First-principles data

FeGa4 (Im-3m) by PBE (remark: doubtful) → mass per unit volume 6.426 g/cm3, average nearest-neighbor distance 2.413 angstrom, lattice constant a 5.572 angstrom, ⟨d⟩ from the Fe site to its 8 NNs 2.413 angstrom
AsSbSTe2 (#6) by PBEsol → mass per unit volume 5.844 g/cm3, average nearest-neighbor distance 2.655 angstrom, lattice constant a 6.962 angstrom, b 4.037 angstrom, c lattice constant 10.08 angstrom, β (conventional cell) 103.8 °
BaCsClI2 (#123) by PBE → mass per unit volume 3.317 g/cm3, average nearest-neighbor distance 3.472 angstrom, lattice constant a 6.851 angstrom, c lattice constant 5.966 angstrom, ⟨d⟩ from the Ba site to its 6 NNs 3.278 angstrom
Nb3ZrSi4 (#25) by PBEsol → mass per unit volume 6.290 g/cm3, average nearest-neighbor distance 2.604 angstrom, lattice constant a 3.607 angstrom, b 7.585 angstrom, c lattice constant 4.654 angstrom, mean first-shell distance at the Nb site 2.837 angstrom